According to transition-state theory on rev-vdW-DF2//r2SCAN+rVV10, the reaction [C4H11O3Si]* + Ru(tmm)(CO)3 → [C4H11O3Si]Ru(tmm)(CO)2* + CO (Ru(tmm)(CO)3 = tricarbonyl(trimethylenemethane)ruthenium) at a full inhibitor layer of butyltrihydroxysilane (bound by Si(nBu)(OH)3 → SiC4H11O3* + ½ H2; 5.4 per nm²) on bare Cu(111) (1.48 nm² cell, gas at 10 Pa) (remark: not checked against measurements; from a constrained structure, not a true saddle; the reference layer relaxed to a lower form; with estimated vibrations) has a common logarithm of the forward reaction rate coefficient (per second, from the adsorbed state) at 250 °C of -48.3. According to transition-state theory on rev-vdW-DF2//r2SCAN+rVV10, the reaction Hf(NMe2)4 → C8H23HfN4* + H* (by C-H scission; Hf(NMe2)4 = tetrakis(dimethylamido)hafnium) at a full inhibitor layer of 1,2-ethanedithiol (bound by ethanedithiol → C2H5S2* + ½ H2; 3.2 per nm²), less one molecule per cell, on bare ruthenium(0001) (1.57 nm² cell, gas at 10 Pa) (remark: not checked against measurements; with estimated vibrations) has a common logarithm of the forward reaction rate coefficient (per second, from the adsorbed state) at 250 °C of 1.9. At the transition-state theory on optB88-vdW//r2SCAN+rVV10 level, the reaction [C6H5N]H* + Mo(NMe2)4 → [C6H5N]Mo(NMe2)3* + HNMe2 (Mo(NMe2)4 = tetrakis(dimethylamido)molybdenum) at a full inhibitor layer of aniline (bound by aniline → C6H6N* + ½ H2; 2.7 per nm²) on bare tungsten(110) (1.48 nm² cell, gas at 10 Pa) (remark: not checked against measurements; with estimated vibrations) shows a common logarithm of the forward reaction rate coefficient (per second, from the adsorbed state) at 250 °C of -4.2. According to transition-state theory on optB88-vdW//r2SCAN+rVV10, the reaction Ru(chd)(CO)3 → C9H7O3Ru* + H* (by C-H scission, on the surface's metal atoms; Ru(chd)(CO)3 = tricarbonyl(1,3-cyclohexadiene)ruthenium) at a full inhibitor layer of aniline (bound by aniline → C6H6N* + ½ H2; 4.5 per nm²) on bare TiN(100) (1.78 nm² cell, gas at 10 Pa) (remark: not checked against measurements; from a constrained structure, not a true saddle; with estimated vibrations) has a common logarithm of the forward reaction rate coefficient (per second, from the adsorbed state) at 250 °C of -33.7. At the transition-state theory on HSE06-D3(BJ)//r2SCAN+rVV10 level, the reaction O-[C3H9Si]* + CoCp(CO)2 → O-Co(CO)2* + [C3H9Si]C5H5 (CoCp(CO)2 = dicarbonyl(cyclopentadienyl)cobalt) at a full inhibitor layer of (dimethylamino)trimethylsilane (bound by SiMe3(NMe2) + H* → SiC3H9* + C2H7N; 2.8 per nm²), less one molecule per cell, on amorphous SiO2 with 4.1×10¹⁴ OH/cm² (1.45 nm² cell, gas at 10 Pa) (remark: not checked against measurements; from a constrained structure, not a true saddle; one patch of a glass that a learned potential made; the slab has a lower form; with estimated vibrations) shows a common logarithm of the forward reaction rate coefficient (per second, from the adsorbed state) at 250 °C of -29.1. At the transition-state theory on optB88-vdW//r2SCAN+rVV10 level, the reaction O-[C2H6ClSi]* + Hf(NMe2)4 → O-Hf(NMe2)3* + [C2H6ClSi]NMe2 (Hf(NMe2)4 = tetrakis(dimethylamido)hafnium) at a full inhibitor layer of dichlorodimethylsilane (bound by SiMe2Cl2 + H* → SiC2H6Cl* + HCl; 3.3 per nm²), less one molecule per cell, on amorphous HfO2 with 6.7×10¹⁴ OH/cm² (1.19 nm² cell, gas at 10 Pa) (remark: not checked against measurements; an unconfirmed saddle; one patch of a glass that a learned potential made; with estimated vibrations) shows a common logarithm of the forward reaction rate coefficient (per second, from the adsorbed state) at 250 °C of -7.7. According to transition-state theory on HSE06-D3(BJ)//r2SCAN+rVV10, the reaction Si-H* + Hf(MeCp)2Me(OMe) → Si-Hf(MeCp)2Me* + MeOH (Hf(MeCp)2Me(OMe) = methoxo(methyl)bis(methylcyclopentadienyl)hafnium) on Si(110), with one H on each top Si atom (1.25 nm² cell, gas at 10 Pa) (remark: r2SCAN+rVV10 missed its lab check on sticking probabilities; a lower path may exist; the saddle may be that of another motion; with estimated vibrations) has a common logarithm of the forward reaction rate coefficient (per second, from the adsorbed state) at 250 °C of -8.1. According to transition-state theory on optB88-vdW//r2SCAN+rVV10, the reaction MoO2Cl2 → MoO2Cl* + Cl* on Mo(110) surface covered by half a monolayer of oxygen on triply coordinated sites in a (2×1) pattern (1.12 nm² cell, gas at 10 Pa) (remark: r2SCAN+rVV10 missed its lab check on sticking probabilities; a bond of the adsorbed molecule is much longer than in the gas; a lower path may exist; its electronic state is in doubt; other bonds change too; the path was followed in a higher electronic state) has a common logarithm of the forward reaction rate coefficient (per second, from the adsorbed state) at 250 °C of 9.7. According to transition-state theory on optB88-vdW//r2SCAN+rVV10, the reaction O-H* + HfCl4 → O-HfCl3* + HCl at a full inhibitor layer of (dimethylamino)trimethylsilane (bound by SiMe3(NMe2) + H* → SiC3H9* + C2H7N; 2.8 per nm²) on wurtzite CoO(0001) with 5.7 bridging OH per nm² (a model of cobalt's native oxide) (1.40 nm² cell, gas at 10 Pa) (remark: not checked against measurements; from a constrained structure, not a true saddle; the inhibitors move aside, over an unknown barrier; the top may be a constrained point on the way into the layer; this method nearly closes the oxide's gap; with estimated vibrations) has a common logarithm of the forward reaction rate coefficient (per second, from the adsorbed state) at 250 °C of -5.7. According to transition-state theory on HSE06-D3(BJ)//r2SCAN+rVV10, the reaction O-[C8H11O2Si]* + MoCl5 → O-MoCl4* + [C8H11O2Si]Cl at a full inhibitor layer of trimethoxy(phenyl)silane (bound by SiPh(OMe)3 + H* → SiC8H11O2* + CH4O; 1.8 per nm²), less one molecule per cell, on amorphous Al2O3 with 7.2 OH per nm² (1.11 nm² cell, gas at 10 Pa) (remark: not checked against measurements; an unconfirmed saddle; one patch of a glass that a learned potential made; the slab has a lower form; with estimated vibrations) has a common logarithm of the forward reaction rate coefficient (per second, from the adsorbed state) at 400 °C of 3.0. At the transition-state theory on HSE06-D3(BJ)//r2SCAN+rVV10 level, the reaction [C2H5O]* + Ru(tmm)(CO)3 → [C2H5O]Ru(tmm)(CO)2* + CO (Ru(tmm)(CO)3 = tricarbonyl(trimethylenemethane)ruthenium) at a full inhibitor layer of ethanol (bound by EtOH + OH* → C2H5O* + H2O; 3.4 per nm²), less one molecule per cell, on Mo native oxide, modeled as a-MoO3 with 4.1 OH/nm² (1.46 nm² cell, gas at 10 Pa) (remark: not checked against measurements; from a constrained structure, not a true saddle; one patch of a glass that a learned potential made; with estimated vibrations) shows a common logarithm of the forward reaction rate coefficient (per second, from the adsorbed state) at 250 °C of -7.6. According to transition-state theory on optB88-vdW//r2SCAN+rVV10, the reaction [C9H21NO3Si]H* + HfCl4 → [C9H21NO3Si]HfCl3* + HCl at a full inhibitor layer of (3-aminopropyl)triethoxysilane (bound by APTES → SiC9H22NO3* + H*; 1.7 per nm²) on amorphous Si3N4 with 4.3 NH2 and 4.3 NH per nm² (1.16 nm² cell, gas at 10 Pa) (remark: not checked against measurements; from a constrained structure, not a true saddle; its edge-sharing tetrahedra may be unusually reactive; one patch of a glass that a learned potential made; the products lie above the transition state; the reference layer relaxed to a lower form; the slab has a lower form; with estimated vibrations) has a common logarithm of the forward reaction rate coefficient (per second, from the adsorbed state) at 250 °C of -2.2.